DFT results

reduced-density amorphous InGaZnO$_{4}$ (ρ = 5.53 g cm⁻³), O atom (bonded to 1 In, 1 Ga and 1 Zn; to 1 In, 1 Ga and 2 Zn without the defect; 2.23 Å from the defect) at an O vacancy (charge 0; the missing O was bonded to 1 In, 2 Ga and 1 Zn; nearest metals Ga at 1.7 Å, Zn at 1.8 Å, In at 2.4 Å, Ga at 2.5 Å and Ga at 3.4 Å) by r2SCAN (remark: such values missed their lab check; a learned potential made the glass) → C_Q(¹⁷O) 5.00 MHz, asymmetry parameter η of the electric field gradient tensor 0.86